## AgInTe$_{2}$ in R3m, (11$\bar{2}$0) surface plane, 4.6 Å film
PW91 results
valence band maximum below the vacuum level: 5.45 eV